Computed values

1. TaMo3 in P4/nmm: DFT (r2SCAN) distance between nearest molybdenum atoms 2.72 Å, Ta–Mo nearest-neighbor distance 2.79 Å
2. Y8AsP4S3 in R-3m: DFT (r2SCAN) arsenic electric field gradient (Vzz) -1.17 ×10²¹ V/m², asymmetry parameter η of the As EFG tensor 0.00, As quadrupolar coupling constant CQ (absolute value) 8.81 MHz, frequency of the uppermost As NQR line 4.41 MHz, sulfur electric field gradient (Vzz) 0.79 ×10²¹ V/m², asymmetry parameter η of the S EFG tensor 0.11
3. Rb4P2O7 in P63/mmc: DFT (r2SCAN) ΔEf -2.4 eV/atom
4. MgAu4Al in C2/m: DFT (r2SCAN) optical dielectric constant (real part, 633 nm) -13, absorptive part ε2 of the complex permittivity for 633 nm light 9.7
5. Rb2Pb3O6 in C2/m: hybrid DFT (HSE06) calculated bandgap energy 2.0 eV
6. scheelite-type lead(II) tungstate: r2SCAN shifted to the HSE06 gap long-wavelength refractive index 2.17, electronic part of the relative permittivity (εel) 4.69, refractive index n (λ = 589 nm) 2.23, zero-frequency electronic birefringence Δn(0) 0.058, refractive-index anisotropy at 589 nm 0.071, reciprocal dispersive power 25 [experiment: refractive index = 2.269 (stolzite, at 589 nm), electronic permittivity = 4.3 (single crystal, in the basal plane, 293 K, infrared reflectivity oscillator fit), size of the birefringence = 0.08 (stolzite, at 589 nm)]
7. TmIrSn in P-62m: DFT (r2SCAN) incompressibility 135 GPa
8. Na2S in Pnma: DFT (r2SCAN) C44 5.0 GPa, C55 19.6 GPa, C66 18.0 GPa
9. HoH3 (holmium(III) hydride) in P-3c1: DFT (r2SCAN) incompressibility 87 GPa [experiment: bulk modulus = 87 GPa (hexagonal (hcp metal sublattice), pressure derivative fixed at 4, equation of state fit)]
10. Mg3InBi in P-1: r2SCAN+rVV10 cell volume per atom 24 A^3/atom
11. Zr3NiIr2Al3 in P-62m: DFT (r2SCAN) average volume of zirconium atoms by Bader partitioning 13.5 Å^3, average volume of nickel atoms by Bader partitioning 25.0 Å^3, average volume of iridium atoms by Bader partitioning 28.7 Å^3, average volume of aluminum atoms by Bader partitioning 9.5 Å^3
12. Tl3TeCl in C2/m: r2SCAN+rVV10 b-axis hole mass mh,b 0.33 m_0, hole effective mass mh* at 7° to the [101] axis 0.87 m_0, hole effective mass mh* at 3° to the [10−1] axis 1.6 m_0
13. CsTl2(CO3)2 in P-1: DFT (r2SCAN) D(EF) with spin-orbit interaction 0.14 per eV per atom
14. α-YSF in P4/nmm: hybrid DFT (HSE06) calculated direct gap Eg^dir 2.28 eV, calculated electronic band gap Eg with SOC included 2.24 eV
15. Mn5Ga in Cmmm: DFT (r2SCAN) orbital-resolved DOS at EF for Mn 3d (eV⁻¹ per Mn atom) 0.43, orbital-resolved DOS at EF for Ga 4s (eV⁻¹ per Ga atom) 0.021, orbital-resolved DOS at EF for Ga 4p (eV⁻¹ per Ga atom) 0.34
16. LiBH4·H2O in P2_1/c: r2SCAN+rVV10 shifted to the HSE06 gap long-wavelength refractive index 1.48, electronic part of the relative permittivity (εel) 2.19, refractive index n (λ = 589 nm) 1.49, zero-frequency electronic birefringence Δn(0) 0.039, refractive-index anisotropy at 589 nm 0.040, reciprocal dispersive power 55